First-principles data

Task: estimate the r2SCAN result for a (100) slab of CSi₇ (C2/m) (7.5-Å-thick slab).
Answer: average distance from each atom to its closest neighbor 2.056 Å, slab thickness d between the centres of the outermost atoms 6.014 Å and minimum nearest-neighbour distance 1.829 Å

Task: estimate the PBEsol result for substitutional Fe (FeTi) in alpha-titanium (1 out of 36).
Answer: ΔE_sub 0.5 eV

Task: estimate the PBEsol result for an As dopant on a Si site (AsSi) in ZrCoSi (P4/nmm) (1 out of 8).
Answer: ΔE_sub -0.2 eV

Task: estimate the r2SCAN result for Sb substituting for Bi in Ba3BiO (R-3m) (1 in 7).
Answer: a-axis lattice constant 7.692 Å, c 9.427 Å, mean distance between the dopant and its 12 nearest neighbours 3.827 Å and change in cell volume per atom -0.329 %

Q: What does PET-OMAD-S (machine-learned potential) give for a neutral Si-on-Ti antisite defect (SiTi) (site 2 of 4) in Ti₄RuNi₃Si₄ (Pm) (vs. pure elements, 24 atoms/cell)?
A: The E_form is 2.3 eV.

Task: estimate the HSE06 result for a neutral Sn-on-Pd antisite defect (SnPd) in PdCuSn₄ (Fmmm) (supercell of 24 atoms) (remark: doubtful).
Answer: electronic density of states near the Fermi level (within about 0.4 eV) 0.350 states/eV per atom

Q: What does PBEsol give for a (100) surface slab of TiTaSi (thickness ≈ 11 Å, indices referred to the ordered cell, Hf substituted for the outermost Ti)?
A: The average distance from each atom to its closest neighbor is 2.593 Å, the separation of the outermost nuclei along the surface normal is 9.764 Å and the minimum distance d_min from a substitution site to any atom in the rest of the slab is 2.714 Å.

Task: estimate the PBEsol result for a neutral Pt vacancy (site 1 of 3) in Sr2Pt4AlSi3 (P-4m2) (30-atom cell).
Answer: electronic density of states near the Fermi level (within about 0.4 eV) 0.499 states/eV per atom